DFT-r2SCAN run on YMn2H6 (F-43m) finished: net magnetic moment μ = 0.00 Bohr magnetons per atom
DFT-r2SCAN run on Sr2CaP2 (Cmc21) finished: net magnetic moment μ = 0.00 Bohr magnetons per atom
DFT-HSE06 run on Sr2InTaO6 (I4/m) finished: net magnetic moment μ = 0.00 Bohr magnetons per atom
DFT-r2SCAN run on Li2IrCu (P-6m2) finished: net magnetic moment μ = 0.00 Bohr magnetons per atom
DFT-r2SCAN run on samarium oxyfluoride (SmOF) (R-3m) (remark: 4f moments left out) finished: net magnetic moment μ = 0.00 Bohr magnetons per atom
DFT-r2SCAN run on Ti3Fe4Si (P4/mmm) finished: net magnetic moment μ = 0.00 Bohr magnetons per atom
DFT-r2SCAN run on LiNiAl2 (P63/mmc) finished: net magnetic moment μ = 0.00 Bohr magnetons per atom
DFT-r2SCAN run on BaAgCu3Se3 (Cmcm) finished: net magnetic moment μ = 0.00 Bohr magnetons per atom
DFT-r2SCAN run on Gd2SnO2Br4 (P-3m1) finished: net magnetic moment μ = 0.00 Bohr magnetons per atom
r2SCAN+rVV10 run on Ba3SbN (R3m) finished: net magnetic moment μ = 0.00 Bohr magnetons per atom
DFT-HSE06 run on Sr2La2P3H (P4/mmm) finished: net magnetic moment μ = 0.00 Bohr magnetons per atom
DFT-HSE06 run on Zn3SiAs2Se2 (P-4m2) finished: net magnetic moment μ = 0.00 Bohr magnetons per atom
r2SCAN+D4 run on HgC4F6 (P-1) finished: net magnetic moment μ = 0.00 Bohr magnetons per atom
DFT (LDA) run on BaHgAs (P-6m2) finished: net magnetic moment μ = 0.00 Bohr magnetons per atom
r2SCAN+rVV10 run on Y7Ir6Cl2 (I4/mmm) finished: net magnetic moment μ = 0.00 Bohr magnetons per atom
DFT-r2SCAN run on PbBi2S4 (Pnma) finished: net magnetic moment μ = 0.00 Bohr magnetons per atom
DFT-r2SCAN run on Li6Cu5CoO12 (C2/m) (remark: the magnetic order is undecided) finished: net magnetic moment μ = 0.04 Bohr magnetons per atom
DFT-r2SCAN run on Ca3Pt (P6322) finished: net magnetic moment μ = 0.00 Bohr magnetons per atom
r2SCAN+rVV10 run on BaBr2F (C2/m) finished: net magnetic moment μ = 0.00 Bohr magnetons per atom
DFT-r2SCAN run on CaPd2H2 (Immm) finished: net magnetic moment μ = 0.00 Bohr magnetons per atom
DFT-r2SCAN run on Sr14C38P7 (P-3) finished: net magnetic moment μ = 0.00 Bohr magnetons per atom
r2SCAN+rVV10 run on Li4CuCl5 (I4/mmm) finished: net magnetic moment μ = 0.00 Bohr magnetons per atom
DFT-r2SCAN run on RbPd4AuP2 (I4/mmm) finished: net magnetic moment μ = 0.00 Bohr magnetons per atom
DFT-r2SCAN run on ScZrSi2 (Amm2) finished: net magnetic moment μ = 0.00 Bohr magnetons per atom
r2SCAN+rVV10 run on Ba2Cu2ZrS5 (C2/m) finished: net magnetic moment μ = 0.00 Bohr magnetons per atom
DFT-r2SCAN run on Rh3Zn2Al2 (I4/mmm) finished: net magnetic moment μ = 0.00 Bohr magnetons per atom
DFT-r2SCAN run on KPtP (P63/mmc) finished: net magnetic moment μ = 0.00 Bohr magnetons per atom
DFT-r2SCAN run on RbNbWO6 (P212121) finished: net magnetic moment μ = 0.00 Bohr magnetons per atom
r2SCAN+rVV10 run on cotunnite (PbCl2) (Pnma) finished: net magnetic moment μ = 0.00 Bohr magnetons per atom
DFT-r2SCAN run on LaVTcB6 (Imm2) finished: net magnetic moment μ = 0.00 Bohr magnetons per atom
r2SCAN+rVV10 run on BaCdSb2 (I4/mmm) finished: net magnetic moment μ = 0.00 Bohr magnetons per atom
r2SCAN+rVV10 run on Sr3Sc2O5Cl2 (I4/mmm) finished: net magnetic moment μ = 0.00 Bohr magnetons per atom